Simulation summary

compound	symmetry	system	functional	remark	E_f [eV]
scheelite-type CaSeO4	-	neutral vacancy on the calcium sublattice (V_Ca), 24-atom cell, from the pure elements	LDA	doubtful: it includes the strain energy of another functional's geometry	11.95
ScNbSi2	Pmc21	neutral Si interstitial, 32-atom cell, from the pure elements	PET-MAD-S 1.6 (machine-learned potential)	-	3.86
Al4HfZrC5	R3m, #160	neutral carbon self-interstitial (C_i), 33-atom cell, from the pure elements	RPBE	doubtful: it includes the strain energy of another functional's geometry	3.23
ordered Sc0.5Ga0.5N	R-3m, #166	neutral vacancy on the gallium sublattice (V_Ga), 28-atom cell, from the pure elements	PBEsol	-	5.59
MoSeTe	P-6m2	neutral Se-on-Mo antisite (next to 6 Te), 24-atom cell, from the pure elements	LDA	doubtful: it includes the strain energy of another functional's geometry	2.69
W2MoSi6	C222	neutral W-on-Si antisite (next to 3 Mo, 5 Si and 2 W), 36-atom cell, from the pure elements	MACE-MPA-0 (machine-learned potential)	-	2.34
CsNC	Amm2, #38	neutral carbon-on-nitrogen antisite defect (C_N), 36-atom cell, from the pure elements	MACE-MPA-0 (machine-learned potential)	-	3.71
SnSi13	R3	neutral Xe interstitial, 42-atom cell, Si-rich	r2SCAN	-	7.83
Ca3La3Pb2	R-3m, #166	neutral calcium-on-lanthanum antisite defect (Ca_La), 32-atom cell, from the pure elements	PBE+D3	doubtful: it includes the strain energy of another functional's geometry	0.21
Si2GeO6	C2, #5	neutral vacancy on the oxygen sublattice (V_O) (site 2 of 3), 36-atom cell, from the pure elements	r2SCAN	doubtful: it includes the strain energy of another functional's geometry	5.92
Zr2Sn2S3Se5	P1, #1	neutral sulfur-on-selenium antisite defect (S_Se) (site 1 of 5), 24-atom cell, from the pure elements	PET-MAD-S 1.6+D3(BJ) (machine-learned potential)	-	-0.25
Al4TaNb3O16	Immm, #71	neutral vacancy on the aluminum sublattice (V_Al) (site 2 of 2), 24-atom cell, from the pure elements	PET-OMat-S (machine-learned potential)	-	11.54